Computed values

| Crystal | Space group | Theory | Volume [A^3/atom] |
|---|---|---|---|
| In2NP | Pmc21 | WC | 20.3 |
| sodium lithium scandium phosphide (NaLi2ScP2) | P-3m1 | PET-OMat-S+D3(BJ) (machine-learned potential) | 15.4 |